Simulation summary

We ran RPBE on Pd2In in Pnma (remark: not checked against measurements) and found that its combined area of the spin-up and spin-down Fermi surfaces is 22.4 Å⁻², its vF (Fermi-surface average) is 6.59 ×10⁵ m/s and its density of states at the Fermi level is 0.449 states/(eV atom).